Simulation summary

| formula | space group | case | theory | result |
|---|---|---|---|---|
| ordered AlP$_{0.5}$Sb$_{0.5}$ | R3m | +0.75% uniaxial strain parallel to [0001] | optB88-vdW | V/N 25.3 Å3/atom |
| SrAl$_4$S$_7$ | C2/c | +2% uniaxial strain parallel to [010] | DD-RSH-CAM | calculated bandgap energy 4.71 eV |